Calculated properties

Cl3HRb4 (Cmmm, No. 65), under 8 GPa by r2SCAN (remark: without LO-TO splitting) -> highest-frequency Γ mode without LO–TO splitting 746 cm⁻¹
Zr-Pt-Ni-Zn compound ZrPtNiZn (I-4m2, No. 119) by HSE06 (remark: without LO-TO splitting) -> highest-frequency Γ mode without LO–TO splitting 203 cm⁻¹
Co-Pt compound CoPt3 (C2/m, No. 12), +2.4% (001) biaxial strain by MEAM (force field) (remark: without LO-TO splitting) -> highest-frequency Γ mode without LO–TO splitting 263 cm⁻¹
Hf2S2SeTe (P3m1, No. 156), fixed Ti2S2SeTe cell by r2SCAN+rVV10 (remark: without LO-TO splitting) -> highest-frequency Γ mode without LO–TO splitting 351 cm⁻¹
AsAu2Cs4P (Amm2, No. 38) by r2SCAN (remark: without LO-TO splitting) -> highest-frequency Γ mode without LO–TO splitting 288 cm⁻¹
AlCuO6Si2 (R32, No. 155) by PBEsol (remark: without LO-TO splitting) -> highest-frequency Γ mode without LO–TO splitting 841 cm⁻¹
D022 VNi3 (I4/mmm), -1.5% biaxial strain in the (001) plane by PET-OMAD-S (machine-learned potential) (remark: without LO-TO splitting) -> highest-frequency Γ mode without LO–TO splitting 290 cm⁻¹
RuGe2 (C2/m), -1% uniaxial strain along [100] by PBEsol (remark: without LO-TO splitting) -> highest-frequency Γ mode without LO–TO splitting 338 cm⁻¹